Computed values

rock-salt PbSe (Fm-3m) | PBE | ΔH_f: -0.56 eV/atom [measured: formation enthalpy = -102.9 kJ/mol (298 K)]
ScTi3Ru4 (Im-3m, #229) | PET-OMAD-S (machine-learned potential) | ΔH_f: -0.70 eV/atom